Simulation summary

| Crystal | Space group | Method | Density of states effective mass for electrons [m₀] | NC (300 K) [cm⁻³] | gap to the next-higher conduction band [eV] | mh [m₀] | m*_DOS,h [m₀] | Effective density of states in the valence band at 300 K [cm⁻³] |
|---|---|---|---|---|---|---|---|---|
| trigonal SrErIO₆ | P-31c | r²SCAN | 0.68 | 1.4e+19 | 0.36 | 5.6 | 8.5 | 6.2e+20 |
| Tl2BaSnTe4 | I-42m | r2SCAN+rVV10 | 1.9 | 6.8e+19 | 0.75 | 0.43 | 0.53 | 9.8e+18 |
| orthorhombic La₃NbO₇ | Cmcm | r²SCAN | 4.7 | 2.6e+20 | 0.23 | 2.2 | 2.9 | 1.2e+20 |
| orthorhombic KO₄H₄F | Pbca | r²SCAN | 3.3 | 1.5e+20 | 0.00 | 35 | 22 | 2.6e+21 |